DFT results

1. BaIn3Bi (I4mm), (100) surface, 7.3 Å film: PBEsol average nearest-neighbour interatomic distance 3.114 angstrom, closest atom–atom distance 2.908 angstrom
2. Sc2Cu2Sn (P4/mbm), (101) surface, 4.7 Å film: r²SCAN average nearest-neighbour interatomic distance 2.578 angstrom, film thickness (nucleus to nucleus) 3.558 angstrom, closest atom–atom distance 2.424 angstrom